Relaxed structures from a DFT study of In on Cd's site next to P on Te's site in CdTe (F-43m)

They can include metastable forms, forms that only their symmetry keeps from distorting, and reference structures, such as a clean host or a free molecule. Many lattices were held, and may come from another functional. Learned potentials proposed many of the starting structures, and made any amorphous part.

A supercell with the defect (107 Cd, 1 In, 1 P and 107 Te atoms), relaxed in r2SCAN:
216
Lattice="0 0 19.6721 0 19.6724 0 -19.6724 0 0" pbc="T T T"
Cd -9.83 3.277 0.003
Cd -3.304 3.261 0.038
Cd -13.126 6.546 0.006
Cd -6.551 6.549 0.003
Cd -0.009 6.569 0.009
Cd -16.395 9.842 0.003
Cd -9.828 9.844 0.006
Cd -3.276 9.847 0.008
Cd -13.123 13.122 0.003
Cd -6.517 13.156 0.014
Cd -16.409 16.368 0.037
Cd -9.826 16.397 0.008
Cd -13.103 19.663 0.01
Cd -3.093 16.58 0.145
In -0.175 19.497 0.175
Te -18.09 1.581 1.615
Te -11.471 1.637 1.643
Te -14.779 4.893 1.636
Te -8.184 4.906 1.645
Te -1.64 4.913 1.64
Te -18.035 8.201 1.642
Te -11.478 8.194 1.637
Te -4.917 8.197 1.639
Te -14.765 11.487 1.644
Te -8.178 11.494 1.631
Te -1.641 11.489 1.641
Te -11.475 14.756 1.639
Te -4.856 14.817 1.609
Te -14.758 18.032 1.64
Te -8.184 18.031 1.642
P -1.624 18.047 1.627
Te -4.891 1.595 1.666
Te -18.076 14.781 1.665
Cd -0.143 16.578 3.095
Cd -3.094 19.527 3.093
Cd -13.116 3.274 3.277
Cd -6.538 3.255 3.277
Cd -0.038 3.261 3.304
Cd -16.399 6.556 3.277
Cd -9.831 6.554 3.275
Cd -3.281 6.558 3.281
Cd -13.118 9.841 3.275
Cd -6.553 9.846 3.277
Cd -0.009 9.847 3.275
Cd -16.417 13.135 3.277
Cd -9.826 13.119 3.277
Cd -3.279 13.155 3.277
Cd -13.114 16.391 3.281
Cd -6.518 16.394 3.278
Cd -16.41 19.635 3.304
Cd -9.826 19.664 3.276
Te -14.769 1.635 4.906
Te -8.192 1.634 4.918
Te -1.665 1.595 4.892
Te -18.037 4.902 4.905
Te -11.476 4.915 4.915
Te -4.917 4.914 4.917
Te -14.757 8.195 4.915
Te -8.194 8.198 4.914
Te -1.638 8.197 4.917
Te -18.038 11.48 4.918
Te -11.473 11.478 4.914
Te -4.909 11.488 4.909
Te -14.758 14.755 4.917
Te -8.184 14.763 4.91
Te -1.61 14.816 4.857
Te -18.076 18.007 4.892
Te -11.475 18.034 4.917
Te -4.857 18.063 4.857
Cd -19.67 0.002 6.542
Cd -3.277 3.255 6.538
Cd -0.015 13.156 6.516
Cd -16.417 16.396 6.538
Cd -3.279 16.395 6.518
Cd -6.517 19.658 6.516
Cd -16.398 3.275 6.56
Cd -9.833 3.273 6.555
Cd -0.003 6.549 6.551
Cd -13.116 6.557 6.555
Cd -6.555 6.557 6.555
Cd -16.4 9.839 6.555
Cd -9.835 9.838 6.555
Cd -3.277 9.846 6.553
Cd -13.115 13.117 6.555
Cd -6.553 13.119 6.553
Cd -9.826 16.396 6.553
Cd -13.123 19.67 6.551
Te -18.036 1.636 8.195
Te -11.478 1.634 8.193
Te -4.918 1.634 8.193
Te -14.756 4.916 8.197
Te -8.196 4.916 8.196
Te -1.644 4.906 8.185
Te -18.038 8.193 8.193
Te -11.476 8.196 8.195
Te -4.914 8.199 8.194
Te -14.756 11.476 8.196
Te -8.194 11.478 8.195
Te -1.631 11.494 8.179
Te -18.038 14.755 8.193
Te -11.473 14.758 8.194
Te -4.909 14.763 8.185
Te -14.765 18.028 8.185
Te -8.178 18.041 8.179
Te -1.641 18.031 8.184
Cd -13.114 3.275 9.835
Cd -6.555 3.273 9.833
Cd -0.003 3.278 9.831
Cd -16.398 6.558 9.836
Cd -9.835 6.557 9.835
Cd -3.275 6.554 9.83
Cd -13.116 9.837 9.835
Cd -6.555 9.838 9.834
Cd -0.007 9.844 9.828
Cd -16.4 13.117 9.833
Cd -9.835 13.117 9.835
Cd -3.277 13.119 9.826
Cd -13.118 16.397 9.831
Cd -6.554 16.395 9.826
Cd -0.009 16.397 9.826
Cd -16.394 19.669 9.831
Cd -9.828 19.666 9.828
Cd -3.276 19.664 9.825
Te -14.756 1.634 11.477
Te -8.193 1.634 11.479
Te -1.642 1.637 11.472
Te -18.038 4.915 11.477
Te -11.476 4.916 11.476
Te -4.914 4.915 11.477
Te -14.756 8.196 11.476
Te -8.195 8.196 11.476
Te -1.637 8.194 11.479
Te -18.038 11.479 11.479
Te -11.475 11.476 11.476
Te -4.914 11.478 11.473
Te -14.757 14.757 11.477
Te -8.194 14.758 11.473
Te -1.638 14.756 11.476
Te -18.035 18.03 11.472
Te -11.478 18.035 11.478
Te -4.917 18.033 11.475
Cd -16.393 3.28 13.111
Cd -9.836 3.275 13.114
Cd -3.277 3.273 13.116
Cd -0.007 6.547 13.126
Cd -13.115 6.557 13.115
Cd -6.556 6.557 13.115
Cd -16.398 9.837 13.114
Cd -9.835 9.837 13.115
Cd -3.275 9.842 13.118
Cd -13.115 13.117 13.115
Cd -6.556 13.117 13.115
Cd -0.003 13.122 13.123
Cd -16.398 16.396 13.115
Cd -9.831 16.398 13.118
Cd -3.281 16.392 13.114
Cd -13.125 19.666 13.125
Cd -6.551 19.67 13.122
Cd -0.009 19.663 13.104
Te -18.04 1.632 14.75
Te -11.476 1.634 14.757
Te -4.906 1.635 14.77
Te -14.756 4.915 14.757
Te -8.196 4.916 14.756
Te -1.635 4.893 14.78
Te -18.038 8.195 14.757
Te -11.476 8.196 14.756
Te -4.915 8.195 14.758
Te -14.756 11.475 14.756
Te -8.196 11.476 14.756
Te -1.644 11.487 14.766
Te -18.036 14.767 14.769
Te -11.476 14.757 14.757
Te -4.917 14.755 14.758
Te -14.779 18.037 14.779
Te -8.185 18.028 14.766
Te -1.64 18.033 14.759
Cd -16.414 0.021 16.414
Cd -19.652 3.258 16.413
Cd -13.111 3.28 16.392
Cd -6.561 3.275 16.397
Cd -16.393 6.561 16.392
Cd -9.836 6.557 16.397
Cd -3.277 6.556 16.399
Cd -13.115 9.836 16.397
Cd -6.556 9.839 16.399
Cd -0.003 9.842 16.394
Cd -16.397 13.112 16.397
Cd -9.834 13.117 16.399
Cd -3.278 13.135 16.417
Cd -13.115 16.396 16.398
Cd -6.538 16.395 16.417
Cd -0.038 16.368 16.41
Cd -3.305 19.634 16.41
Cd -9.831 19.67 16.395
Te -14.749 1.631 18.04
Te -8.195 1.636 18.037
Te -18.04 4.922 18.04
Te -11.477 4.915 18.038
Te -4.905 4.902 18.037
Te -14.756 8.195 18.038
Te -8.193 8.193 18.038
Te -1.642 8.201 18.035
Te -18.036 11.477 18.036
Te -11.478 11.479 18.038
Te -4.918 11.48 18.038
Te -14.769 14.767 18.036
Te -8.193 14.755 18.038
Te -11.471 18.03 18.035
Te -1.615 1.581 18.09
Te -1.665 14.781 18.076
Te -4.891 18.006 18.077
Te -18.09 18.057 18.091
Cd -6.542 0.002 19.67
Cd -16.413 3.258 19.651
Cd -19.67 13.131 19.669
